the Σ3 (77-5)/(-1 -1 11)[1-10] asymmetric tilt grain boundary in fcc Ir | LAK + Landauer transport (remark: the same calculation in r2SCAN missed its lab check) | specific resistance 0.505 fΩ m² | mean electron reflection probability (incident from the (77-5) grain) 47.9 % | mean electron reflection probability (incident from the (-1 -1 11) grain) 50.8 % | Landauer conductance per area 0.9782 ×10¹⁵ S/m²
the Σ79 (10 7 3)[-111] symmetric tilt grain boundary in bcc Mo | r²SCAN + Landauer transport (remark: this method missed its lab check; may not be converged) | specific resistance 0.780 fΩ m² | mean electron reflection probability 48.1 % | Landauer conductance per area 0.6163 ×10¹⁵ S/m²
Σ3 [1-10] (77-2)/(1 1 10) asymmetrical tilt grain boundary in bcc tungsten | PBEsol+SOC + Landauer transport (remark: the same calculation in r2SCAN missed its lab check) | specific resistance 1.76 fΩ m² | mean electron reflection probability (incident from the (77-2) grain) 56.8 % | mean electron reflection probability (incident from the (1 1 10) grain) 59.5 % | Landauer conductance per area 0.3303 ×10¹⁵ S/m²
Σ15 (5-12)[11-2] symmetric tilt grain boundary in fcc Rh | PBEsol + Landauer transport (remark: the same calculation in r2SCAN missed its lab check) | specific resistance 0.340 fΩ m² | mean electron reflection probability 44.4 % | Landauer conductance per area 1.308 ×10¹⁵ S/m²
Σ51 (117)[1-10] symmetric tilt grain boundary in fcc Cu | r²SCAN + Landauer transport (remark: this method missed its lab check) | specific resistance 0.123 fΩ m² | mean electron reflection probability 12.2 % | Landauer conductance per area 0.9868 ×10¹⁵ S/m²
junction of (001)-oriented bcc molybdenum with (10-10)-oriented hcp ruthenium, lower crystal first, 7:6 ratio of surface cells, max. strain 1.5%, 11° between close-packed directions of adjacent crystals | r²SCAN + Landauer transport (remark: this method missed its lab check; an idealized interface; it has moments that may be an artifact; a lower structure may exist) | specific resistance 1.15 fΩ m² | mean electron reflection probability (incident from the lower Mo) 57.5 % | mean electron reflection probability (incident from the upper Ru) 63.0 % | Landauer conductance per area 0.5247 ×10¹⁵ S/m²
the Σ9 (221)[1-10] symmetric tilt grain boundary in fcc Au | r²SCAN + Landauer transport (remark: this method missed its lab check) | specific resistance 0.343 fΩ m² | mean electron reflection probability 23.1 % | Landauer conductance per area 0.6718 ×10¹⁵ S/m²
Σ11 (113)[1-10] symmetric tilt grain boundary in CsCl-type NiAl | PBEsol + Landauer transport (remark: the same calculation in r2SCAN missed its lab check on pure metals' clean boundaries) | specific resistance 0.446 fΩ m² | mean electron reflection probability 31.3 % | Landauer conductance per area 0.7018 ×10¹⁵ S/m²
the (103)[010] symmetric tilt grain boundary in C11b WSi2 | LAK + Landauer transport (remark: the same calculation in r2SCAN missed its lab check on pure metals' clean boundaries; sensitive to the cell, as the crystal has few channels) | specific resistance 6.65 fΩ m² | mean electron reflection probability 49.7 % | Landauer conductance per area 0.07480 ×10¹⁵ S/m²
F-decorated C54 TiSi2(001)/C54 TiSi2(001) interface (6.8 F atoms nm⁻²), close-packed rows parallel across the stack, lowermost layer listed first, axes a, b, c in order of increasing length | r²SCAN + Landauer transport (remark: this method missed its lab check on sharp joins of pure metals; an idealized interface; a lower structure may exist) | specific resistance 2.53 fΩ m² | mean electron reflection probability 57.7 % | Landauer conductance per area 0.2279 ×10¹⁵ S/m²
the C54 TiSi2(001) / 7.7 F atoms per nm² / bcc Mo(110) junction, listed from the bottom up, matched at 4:11 surface cells, strained by up to 2%, each crystal's close-packed rows turned from the last one's by 13°, with a the shortest axis and c the longest | r²SCAN + Landauer transport (remark: this method missed its lab check on sharp joins of pure metals; an idealized interface; a lower structure may exist) | specific resistance 3.97 fΩ m² | mean electron reflection probability (incident from the lower TiSi2) 64.8 % | mean electron reflection probability (incident from the upper Mo) 83.8 % | Landauer conductance per area 0.1872 ×10¹⁵ S/m²
Σ77 (645)[11-2] symmetric tilt grain boundary in CsCl-type RuAl | r²SCAN + Landauer transport (remark: this method missed its lab check on pure metals' clean boundaries) | specific resistance 1.22 fΩ m² | mean electron reflection probability 62.8 % | Landauer conductance per area 0.5147 ×10¹⁵ S/m²
the hcp Ru(0001) / about 10 Å of melt-quenched Ta3SiN2 / hcp Ru(0001) junction, the lowest in energy of 3 small samples, listed from the bottom up, close-packed rows parallel | LAK + Landauer transport (remark: the same calculation in r2SCAN missed its lab check on sharp joins of pure metals; a learned potential made the glass) | specific resistance 3.63 fΩ m² | mean electron reflection probability 86.0 % | Landauer conductance per area 0.2370 ×10¹⁵ S/m²
the (40-43)[1-210] symmetric tilt grain boundary in hcp Ru | PBEsol + Landauer transport (remark: the same calculation in r2SCAN missed its lab check) | specific resistance 0.682 fΩ m² | mean electron reflection probability 51.5 % | Landauer conductance per area 0.7545 ×10¹⁵ S/m²
asymmetric 40.5° grain boundary (5 -14 3)/(-5 -13 6) (Σ23) in CsCl-type IrAl | PBEsol + Landauer transport (remark: the same calculation in r2SCAN missed its lab check on pure metals' clean boundaries; a form of nearly equal energy has another resistance; may not be converged) | specific resistance 7.04 fΩ m² | mean electron reflection probability (incident from the (5 -14 3) grain) 69.5 % | mean electron reflection probability (incident from the (-5 -13 6) grain) 69.9 % | Landauer conductance per area 0.09894 ×10¹⁵ S/m²
Cu substituting for Al at the asymmetric 31° grain boundary (-5 -3 4)/(-3 2 1) in θ-CuAl2, lowest arrangement found, 3.63 antisite atoms per nm² | PBEsol + Landauer transport (remark: the same calculation in r2SCAN missed its lab check on pure metals' clean boundaries) | specific resistance 1.05 fΩ m² | mean electron reflection probability (incident from the (-5 -3 4) grain) 51.5 % | mean electron reflection probability (incident from the (-3 2 1) grain) 49.9 % | Landauer conductance per area 0.4830 ×10¹⁵ S/m²